{"formula": "Mo-doped MgZnO2 (Pmc2₁) with 3.12% of the Mg sites replaced by Mo (6.6×10²⁰ cm⁻³)", "case": "ordered alloy, periodic array of neutral dopants, at the undoped r2SCAN lattice, site symmetry 1", "xc": "r²SCAN", "remark": "the same calculation in HSE06 missed its lab check; another form is close in energy, and other methods may prefer it", "change from spin-orbit coupling in the optical effective mass (undoped host with as many electrons in rigid bands) [%]": 0.0}
{"formula": "amorphous In-Zn oxide (In:Zn = 1:2)", "case": "Zn atom (bonded to 4 O at 1.92 to 2.02 Å), defect-free, quenched sample 7", "xc": "r²SCAN", "remark": "such values missed their lab check; a learned potential made the glass", "quadrupole coupling C_Q of ⁶⁷Zn [MHz]": -14.0, "field-gradient asymmetry η": 0.28}
{"formula": "hexagonal AlTi2N", "sg": "P63/mmc", "case": "O bound to the Ti vacancy", "xc": "RPBE on rescaled r2SCAN geometries", "remark": "not checked against measurements", "log10 of the vacancies per host atom needed to trap half of the O (100 °C)": -3.9, "log10 of the vacancies per host atom needed to trap half of the O (400 °C)": -2.4, "log10 of the vacancies per host atom needed to trap half of the O (800 °C)": -1.7}
{"formula": "intermediate in the aqueous cleavage of the Ge-Si bond of GeH(SiH3)2-SiH3 (a cluster model of SiGe) by F⁻ with NH4⁺", "case": "3 further explicit waters, etchant at 1 mol/L, its parts already together, direct path with no adduct; at this point: with the bond broken and a new group on the center", "xc": "B3LYP-D4/C-PCM", "Ge-Si distance (bond to the leaving group) [Å]": 4.392}